DFT results

Calculations on paramontroseite VO₂ (Pnma) (+5.4% shear strain between [001] and [100]) with DFT-LDA yield a net magnetic moment μ of 0.33 μB per atom. Calculations on Ta2MoVC4 (Pmm2) with SevenNet-l3i5 (machine-learned potential) yield a bulk modulus K of 232 GPa.